DFT (LDA) gives PtS2Se2Sn (P3m1) (remark: doubtful: it relaxed to a cell whose proportions differ from the given one's by over 8%) an enthalpy of formation of -0.43 eV/atom.
DFT-PBEsol gives CuSi (Immm) (at 10 GPa) (remark: without LO-TO splitting) a highest phonon wavenumber at q = 0 (without LO–TO splitting) of 480 1/cm.